reaction SiI* → I* + Si* on Ru/Si-terminated CsCl-type RuSi(110) / RPBE//rev-vdW-DF2 / reaction barrier measured from the adsorbed reactant: 0.63 eV
polar orthorhombic (Pca21) ZrO2 with Ga on 6.25% of the cation sites and F on 3.12% of the anion sites, stress-free, one quasi-random Zr30Ga2O62F2 cell, lowest unconstrained path found for polarization reversal in 32 formula units / HSE06 on r2SCAN+rVV10 geometries / computed band-gap energy (at the transition state): 5.60 eV
amorphous In-Ga-Zn-O (In:Ga:Zn = 2:1:1), O atom (bonded to 2 Ga and 1 Zn at 1.84 to 1.97 Å), quenched, defect-free, sample ID 1 / r2SCAN with semicore states (remark: such values missed their lab check; a learned potential made the glass) / oxygen-17 quadrupolar coupling C_Q: 3.81 MHz
a-InGaZnO₄, O atom (neighbours Ga at 1.80 Å (which has 4 O), Zn at 1.93 Å (4 O), In at 2.09 Å (5 O)), quench 1, defect-free, rearranged to lower energy, 1 eV broadening, energies calibrated to expt. ZnO peak / r2SCAN with a full core hole (remark: not checked against measurements; a learned potential made the glass) / X-ray absorption cross-section σ at O K-edge peak 1 of 3: 0.85 Mb / peak absorption cross section at the oxygen K edge (2nd peak out of 3): 1.01 Mb / O K-edge NEXAFS cross section at the 3rd of 3 maxima: 0.37 Mb
indium gallium oxide (amorphous, 1 In per 5 Ga), Ga atom (bonded to 5 O; to 4 O without the defect; 2.60 Å from the defect) at interstitial H (charge -1; as a hydroxyl; nearest metals Ga at 2.6 Å, Ga at 2.6 Å, Ga at 2.7 Å, Ga at 2.8 Å and Ga at 2.8 Å) / DFT (r2SCAN) (remark: not checked against measurements; a learned potential made the glass; metals trap two of the electrons, and in HSE06 such forms are almost never as stable as charge +1; includes a lasting rearrangement of the glass; without the cell's charged background, about 0.2 eV higher per unit of positive charge; with the core hole its sign may differ) / initial-state Ga 1s core-level binding energy shift relative to the Ga average in the defect-free film: 0.08 eV / initial-state ΔBE(Ga 1s) vs. the same atom without the defect: -0.16 eV
baddeleyite (zirconia), Zr-site vacancy, total magnetic moment 0 μB for q = 0 and 1 μB for q = -1 / DD-r2SCAN (remark: a lower electronic state was found; one vibration describes it poorly; the host also self-traps holes; from an extrapolated curve; such barriers missed their lab check, and real ones can be far lower) / hole capture barrier from Marcus theory (initial charge state -1): 0.11 eV
the (-112) twin boundary in β-Ga2O3 / DFT (PBEsol) (remark: not checked against measurements) / separation energy: 1.42 J m⁻²
amorphous In-Sn-Zn-O (In:Sn:Zn = 4:1:1) / DFT (r2SCAN) (remark: a learned potential made the glass; not checked against measurements) / percentage of In atoms with coordination number 4: 2 % / percentage of In atoms with coordination number 5: 38 % / percentage of In atoms with coordination number 6: 58 % / percentage of In atoms with coordination number 7: 2 %
clean MgO(100), reaction Mg* + GeCl4(g) → [1 Ge in Mg's place, with 2 Cl adsorbed]* + MgCl2(g) at a top Mg atom (originally bonded to 5 O), cell area 1.41 nm² / RPBE//r2SCAN+rVV10 (remark: not checked against measurements) / conversion reaction energy: 0.86 eV
dissociative ionization of gas-phase GeHFCl by electron impact to give GeHF⁺ + Cl + 2e⁻ / r2SCAN-D4//ωB97X-D3(BJ) (remark: not checked against measurements) / thermodynamic threshold energy at 0 K: 12.43 eV
amorphous In-Ga-Zn-O (In:Ga:Zn = 2:1:2), O atom (bonded to 2 In, 1 Ga and 1 Zn; 3.04 Å from the defect) at an O vacancy (charge 0; the missing O was bonded to 3 In and 1 Ga; nearest metals Ga at 1.6 Å, In at 1.9 Å, In at 2.4 Å, In at 2.4 Å and Ga at 3.5 Å) / HSE06 on r2SCAN geometries (remark: such values missed their lab check; a learned potential made the glass) / oxygen-17 quadrupolar coupling C_Q: 3.01 MHz
step in which adsorbed CH₃C(CH₂)CHC(CH₃)CH₂O and adsorbed O react to give adsorbed CH₃C(CH)CHC(CH₃)CH₂O and adsorbed OH on Ru(10-11) / harmonic transition-state theory on optB88-vdW//rev-vdW-DF2 (remark: the same calculation in rev-vdW-DF2 missed its lab check on barriers) / log10 k_fwd (s⁻¹ per site, unit coverages) at 200 °C: 0.6 / log10 k_fwd (s⁻¹ per site, unit coverages) at 300 °C: 2.8 / log10 k_fwd (s⁻¹ per site, unit coverages) at 400 °C: 4.4 / log₁₀(k_−1/s⁻¹), reverse step, per site with θ = 1 for each reacting adsorbate, T = 300 °C: 3.2